Computed values

Crystal & Case & Functional & Remark & Initial-state indium 1s core-electron binding energy minus its mean value in the film without defects [eV] & Initial-state chemical shift of the In 1s XPS binding energy from the same atom's defect-free value [eV] \\
\hline
amorphous In-Ga-O with In:Ga = 2:1 & In atom (neighbours O at 2.06, 2.06, 2.07 and 2.17 Å; nearest metal Ga at 3.15 Å; 2.32 Å from the defect) at an O vacancy (charge +2; the missing O was bonded to 2 In and 1 Ga; nearest metals Ga at 2.0 Å, In at 2.3 Å, In at 2.6 Å, Ga at 2.9 Å and Ga at 3.7 Å) & DFT (r2SCAN) & not checked against measurements; a learned potential made the glass; without the cell's charged background, about 0.2 eV higher per unit of positive charge; with the core hole its sign may differ & 0.75 & 0.66 \\
amorphous In-Ga oxide (In:Ga = 3:1) & In atom (bonded to 6 O; 2.44 Å from the defect) at interstitial H (charge -1; as a hydroxyl; nearest metals In at 2.4 Å, In at 2.6 Å, In at 2.8 Å, In at 2.8 Å and In at 3.5 Å) & DFT (r2SCAN) & not checked against measurements; a learned potential made the glass; it may ionize in a larger cell; metals trap two of the electrons, and in HSE06 such forms are almost never as stable as charge +1; includes a lasting rearrangement of the glass; without the cell's charged background, about 0.2 eV higher per unit of positive charge; with the core hole its sign may differ & -0.18 & -0.37 \\
amorphous multicomponent oxide with In, Ga and Zn cations in a mole ratio of 3:2:1 & In atom (bonded to 7 O; to 6 O without the defect; 3.46 Å from the defect) at an O vacancy (charge +2; the missing O was bonded to 1 In, 1 Ga and 1 Zn; nearest metals In at 2.2 Å, Ga at 2.5 Å, Zn at 2.7 Å, Zn at 2.7 Å and In at 3.5 Å) & DFT (r2SCAN) & not checked against measurements; a learned potential made the glass; without the cell's charged background, about 0.2 eV higher per unit of positive charge; with the core hole its sign may differ & 0.36 & -0.01 \\
amorphous In-Zn-O with In:Zn = 2:1 & In atom (bonded to 5 O and 1 H; to 5 O without the defect; 2.31 Å from the defect) at an O vacancy holding two H (charge 0; as two H on metals; the missing O was bonded to 4 In; nearest metals In at 1.9 Å, In at 2.1 Å, In at 2.4 Å, In at 2.6 Å and In at 3.4 Å) & DFT (r2SCAN) & not checked against measurements; a learned potential made the glass; with the core hole its sign may differ & 0.20 & -0.10 \\